With r2SCAN meta-GGA, we obtain for ScHfRhZn (P4mm) a DOS at E_F with SOC of 0.75 per eV per atom and a cohesive energy with SOC of 4.84 eV per atom.

With r2SCAN meta-GGA, we obtain for LaIr2Si2 (P4/nmm) a DOS at E_F with SOC of 0.47 per eV per atom and a cohesive energy with SOC of 6.28 eV per atom.

Calculations on Ho3Pt2Ga9 (Immm) with r2SCAN meta-GGA yield a DOS at E_F with SOC of 0.27 per eV per atom.

Calculations on TaFeNiAl (F-43m) with r2SCAN meta-GGA yield a DOS at E_F with SOC of 0.21 per eV per atom and a cohesive energy with SOC of 5.44 eV per atom.

Calculations on Rb4AmO4 (C2/m) with r2SCAN meta-GGA yield a DOS at E_F with SOC of 0.05 per eV per atom.

With r2SCAN+U, we obtain for Ac3Zn2CoO9 (P-3m1) a DOS at E_F with SOC of 0.10 per eV per atom.

Calculations on Ba2NiRh3Sn4 (P-4m2) with r2SCAN meta-GGA yield a DOS at E_F with SOC of 0.74 per eV per atom.

With r2SCAN+rVV10, we obtain for La6SbP2Te3 (C2/m) a DOS at E_F with SOC of 0.39 per eV per atom.

Calculations on Ca2Pd6BiSb (C2/m) with r2SCAN meta-GGA yield a DOS at E_F with SOC of 0.28 per eV per atom.

With r2SCAN meta-GGA, we obtain for Zr6IrP2 (P-62m) a DOS at E_F with SOC of 0.90 per eV per atom and a cohesive energy with SOC of 6.17 eV per atom.

With r2SCAN meta-GGA, we obtain for Ta4NiSi (P4/mcc) a DOS at E_F with SOC of 0.62 per eV per atom and a cohesive energy with SOC of 7.00 eV per atom.

Calculations on V12PtGe3 (Pmmm) with r2SCAN meta-GGA yield a DOS at E_F with SOC of 1.02 per eV per atom.

Calculations on Hf2NiPt (Amm2) with r2SCAN meta-GGA yield a DOS at E_F with SOC of 0.52 per eV per atom and a cohesive energy with SOC of 6.29 eV per atom.

With r2SCAN meta-GGA, we obtain for ThPtPb (F-43m) a DOS at E_F with SOC of 0.007 per eV per atom.

With r2SCAN meta-GGA, we obtain for Ni21Sn2B6 (Fm-3m) a DOS at E_F with SOC of 0.55 per eV per atom.

Calculations on MnNiPtZn (I-4m2) with r2SCAN meta-GGA yield a DOS at E_F with SOC of 0.19 per eV per atom and a cohesive energy with SOC of 4.08 eV per atom.